DFT results

Q: What does DFT (PBEsol) give for palladium in an interstitial position (Pd_i) in In1 P1 (in the lowest-lying minimum on its diffusion path) (remark: the same calculation in r2SCAN missed its lab check)?
A: The isotropic elastic dipole in charge state 0 (positive for lattice expansion) is 3.1 eV.

Q: What does hybrid DFT (HSE06) give for interstitial Mo in zinc-blende GaAs (F-43m) (in the lowest form on its migration path) (remark: the same calculation in r2SCAN missed its lab check)?
A: The isotropic elastic dipole in charge state 0 (positive for lattice expansion) is 2.8 eV.

Q: What does hybrid DFT (HSE06) give for helium in an interstitial position (He_i) in Al1 As1 (in the lowest-lying minimum on its diffusion path) (remark: not checked against measurements)?
A: The isotropic elastic dipole in charge state 0 (positive for lattice expansion) is 1.8 eV.